Formula & Case & Theory & Remark & Result \\
\hline
β-Si3N4 & Ag substituting for Si, net spin 1 μB at charge -2 and 0 μB at charge -3 & DD-r2SCAN & such values missed their lab check & emission FWHM at 0 K for electron capture in charge state -2 0.50 eV; emission linewidth at 0 K for hole capture by the -3 charge state 0.50 eV \\
adsorbed CH4 on amorphous InGaZnO4 at an OH coverage of 6.9 groups per nm² & coverage 0.86 per nm², intact & RPBE-D3//r2SCAN+rVV10 & not checked against measurements; one small patch, and a learned potential made the glass; the surface is metastable, as it has a lower form & adsorption energy (negative if bound) -0.34 eV \\